Calculated properties

hydroxylated wurtzite ZnO(0001), with 5.6 bridging OH per nm², surface O atom (bonded to 3 Zn, and to In of the adsorbate; level with the adsorbate-free surface's top heavy atom) beside the adsorbed product of the step O-H* + InCp → O-In* + CpH, coverage 0.92 per nm² by r²SCAN ΔSCF on r²SCAN+rVV10 geometries (remark: its lab check passed, but had no case like this; the slab has an unscreened polarization field; the slab's own field lowers the top's lines by roughly 0.2 eV against the substrate's; the product may have lower forms) => E<sub>B</sub>(O 1s) (adsorbate-free surface E<sub>vac</sub> = 0, calibrated to one experimental line) 532.40 eV, O 1s CLS relative to the substrate component -0.87 eV, initial-state contribution to the substrate-referenced oxygen 1s binding-energy shift -0.50 eV
low-cristobalite SiO<sub>2</sub> (101) facet terminated by single silanols at 4.9/nm², surface O atom (bonded to H and Si, and to Mg of the adsorbate; donating an H bond to O; 0.1 Å below the adsorbate-free surface's top heavy atom) beside intact adsorbed bis(N,N'-diisopropylacetamidinato)magnesium, adsorbed at a surface density of 0.61 × 10¹⁴ per cm² by r²SCAN ΔSCF on r²SCAN+rVV10 geometries (remark: its lab check passed, but had no case like this; at best metastable, as a reacted form is lower) => E<sub>B</sub>(O 1s) (adsorbate-free surface E<sub>vac</sub> = 0, calibrated to one experimental line) 538.66 eV, O 1s CLS relative to the substrate component 0.68 eV, initial-state contribution to the substrate-referenced oxygen 1s binding-energy shift 0.62 eV, screening component of the substrate-referenced oxygen 1s binding-energy shift 0.06 eV
aminated m-HfO<sub>2</sub>(001) with 3.8 bridging NH<sub>2</sub>/nm² and 3.8 bridging OH/nm², O atom (bonded to 2 H, and to Hf of the surface; donating an H bond to O) of intact adsorbed H2O, adsorbed at a surface density of 0.95 × 10¹⁴ per cm² by r²SCAN ΔSCF on r²SCAN+rVV10 geometries (remark: its lab check passed, but had no case like this; the surface is metastable, as it has a lower form; at best metastable, as a reacted form is lower) => E<sub>B</sub>(O 1s) (adsorbate-free surface E<sub>vac</sub> = 0, calibrated to one experimental line) 538.63 eV, O 1s CLS relative to the substrate component 3.92 eV, initial-state contribution to the substrate-referenced oxygen 1s binding-energy shift 1.96 eV, screening component of the substrate-referenced oxygen 1s binding-energy shift 1.96 eV
AlN(0001) with its top Al layer fully capped by OH and H<sub>2</sub>O in a 3:1 ratio, surface O atom (bonded to 2 H and Al; donating an H bond to Cl, donating an H bond to O; level with the adsorbate-free surface's top heavy atom) beside intact adsorbed BCl3, adsorbed at a surface density of 1.00 × 10¹⁴ per cm² by PBEsol ΔSCF on r²SCAN+rVV10 geometries (remark: its lab check passed, but had no case like this; the slab has an unscreened polarization field; the surface is metastable, as it has a lower form; the slab's own field lowers the top's lines by roughly 0.55 eV against the substrate's; a bond of the surface opens) => E<sub>B</sub>(O 1s) (adsorbate-free surface E<sub>vac</sub> = 0, calibrated to one experimental line) 538.01 eV